Task: estimate the r2SCAN meta-GGA result for cubic MoFeSi in F-43m.
Answer: imaginary part of the dielectric constant due to interband transitions at 0.5 eV 0.03, imaginary part of the dielectric constant due to interband transitions at 0.75 eV 2.8, imaginary part of the dielectric constant due to interband transitions at 1 eV 8.4, imaginary part of the dielectric constant due to interband transitions at 1.25 eV 12, imaginary part of the dielectric constant due to interband transitions at 1.5 eV 20 and imaginary part of the dielectric constant due to interband transitions at 2 eV 45

Task: estimate the r2SCAN meta-GGA result for hexagonal Sc3PdPt2In3 in P-62m.
Answer: imaginary part of the dielectric constant due to interband transitions at 3 eV 13 and imaginary part of the dielectric constant due to interband transitions at 5 eV 8.7

Q: What does r2SCAN meta-GGA give for orthorhombic Ca4Au3Al in Pmm2?
A: The imaginary part of the dielectric constant due to interband transitions at 3 eV is 6.2 and the imaginary part of the dielectric constant due to interband transitions at 5 eV is 4.5.

Task: estimate the r2SCAN meta-GGA result for tetragonal La2Au3SnGe4 in P-4m2.
Answer: imaginary part of the dielectric constant due to interband transitions at 3 eV 15 and imaginary part of the dielectric constant due to interband transitions at 5 eV 6.8

Q: What does r2SCAN meta-GGA give for WRh4Ir2 in C2/m?
A: The imaginary part of the dielectric constant due to interband transitions at 3 eV is 24 and the imaginary part of the dielectric constant due to interband transitions at 5 eV is 6.6.

Q: What does r2SCAN meta-GGA give for orthorhombic RuRhPt in Imm2?
A: The imaginary part of the dielectric constant due to interband transitions at 3 eV is 18 and the imaginary part of the dielectric constant due to interband transitions at 5 eV is 4.0.

Q: What does r2SCAN meta-GGA give for cubic TiTaZn4 in F-43m?
A: The imaginary part of the dielectric constant due to interband transitions at 0.5 eV is 76, the imaginary part of the dielectric constant due to interband transitions at 0.75 eV is 54, the imaginary part of the dielectric constant due to interband transitions at 1 eV is 44, the imaginary part of the dielectric constant due to interband transitions at 1.25 eV is 34, the imaginary part of the dielectric constant due to interband transitions at 1.5 eV is 28 and the imaginary part of the dielectric constant due to interband transitions at 2 eV is 19.

Q: What does r2SCAN meta-GGA give for monoclinic Sc3CSeF in P21/m?
A: The imaginary part of the dielectric constant due to interband transitions at 0.5 eV is 15, the imaginary part of the dielectric constant due to interband transitions at 0.75 eV is 7.9, the imaginary part of the dielectric constant due to interband transitions at 1 eV is 8.1, the imaginary part of the dielectric constant due to interband transitions at 1.25 eV is 6.8, the imaginary part of the dielectric constant due to interband transitions at 1.5 eV is 4.9 and the imaginary part of the dielectric constant due to interband transitions at 2 eV is 4.4.

Q: What does r2SCAN meta-GGA give for trigonal Ni2GaAl2 in P-3m1?
A: The imaginary part of the dielectric constant due to interband transitions at 3 eV is 12 and the imaginary part of the dielectric constant due to interband transitions at 5 eV is 11.

Q: What does r2SCAN meta-GGA give for cubic Rh2Ge in Fm-3m?
A: The imaginary part of the dielectric constant due to interband transitions at 0.5 eV is 28, the imaginary part of the dielectric constant due to interband transitions at 0.75 eV is 17, the imaginary part of the dielectric constant due to interband transitions at 1 eV is 14, the imaginary part of the dielectric constant due to interband transitions at 1.25 eV is 12, the imaginary part of the dielectric constant due to interband transitions at 1.5 eV is 12 and the imaginary part of the dielectric constant due to interband transitions at 2 eV is 8.7.

Q: What does r2SCAN meta-GGA give for orthorhombic Ca2Rh4PtB4 in Fmmm?
A: The imaginary part of the dielectric constant due to interband transitions at 3 eV is 9.8 and the imaginary part of the dielectric constant due to interband transitions at 5 eV is 7.1.

Task: estimate the r2SCAN meta-GGA result for tetragonal CaScMg2 in P4/mmm.
Answer: imaginary part of the dielectric constant due to interband transitions at 0.5 eV 55, imaginary part of the dielectric constant due to interband transitions at 0.75 eV 37, imaginary part of the dielectric constant due to interband transitions at 1 eV 20, imaginary part of the dielectric constant due to interband transitions at 1.25 eV 17, imaginary part of the dielectric constant due to interband transitions at 1.5 eV 12 and imaginary part of the dielectric constant due to interband transitions at 2 eV 12

Q: What does r2SCAN meta-GGA give for monoclinic La2B3C2 in P2/m?
A: The imaginary part of the dielectric constant due to interband transitions at 3 eV is 7.2 and the imaginary part of the dielectric constant due to interband transitions at 5 eV is 5.1.

Q: What does r2SCAN meta-GGA give for orthorhombic CaGe in Cmcm?
A: The imaginary part of the dielectric constant due to interband transitions at 3 eV is 12 and the imaginary part of the dielectric constant due to interband transitions at 5 eV is 7.0.

Task: estimate the r2SCAN meta-GGA result for CaBe2Ge2-type YIr2Si2.
Answer: imaginary part of the dielectric constant due to interband transitions at 0.5 eV 44, imaginary part of the dielectric constant due to interband transitions at 0.75 eV 31, imaginary part of the dielectric constant due to interband transitions at 1 eV 39, imaginary part of the dielectric constant due to interband transitions at 1.25 eV 28, imaginary part of the dielectric constant due to interband transitions at 1.5 eV 17 and imaginary part of the dielectric constant due to interband transitions at 2 eV 16

Task: estimate the r2SCAN meta-GGA result for tetragonal RhPt2Cu5 in I4/mmm.
Answer: imaginary part of the dielectric constant due to interband transitions at 0.5 eV 121, imaginary part of the dielectric constant due to interband transitions at 0.75 eV 58, imaginary part of the dielectric constant due to interband transitions at 1 eV 38, imaginary part of the dielectric constant due to interband transitions at 1.25 eV 27, imaginary part of the dielectric constant due to interband transitions at 1.5 eV 22 and imaginary part of the dielectric constant due to interband transitions at 2 eV 16